Calculated properties

Crystal & Symmetry & Functional & Result \\
\hline
La$_6$Mg$_2$CO & Fm$\bar{3}$m, cubic & DFT (r2SCAN) & interband imaginary permittivity ε″ at 3 eV 6.9; interband imaginary permittivity ε″ at 5 eV 3.2 \\
Fe(SO$_4$)$_2$ & R3, rhombohedral & r2SCAN+U & effective mass of electrons along the crystallographic c axis 5.8 m_0 \\
Au$_4$Sn$_3$ & I$\bar{4}$3d, cubic & DFT (r2SCAN) & unscreened intraband plasma energy 5.65 eV; lowest volume plasmon energy E$_p$ 11.38 eV; plasmonic quality factor −ε$_1$/ε$_2$ at 633 nm 1.2; α$_s$ (opaque sample) 19 %; visible light transmission (VLT) through a 10 nm film 15 %; mean imaginary dielectric constant ε₂ due to interband transitions at wavelengths of 800 to 2500 nm 81 \\
AgCu2TeSe4 & I-42m & r2SCAN+rVV10 & CIE L* 72; CIELAB red-green coordinate a* -1; b* (CIELAB color) 9; chroma (C*$_{ab}$) 9 \\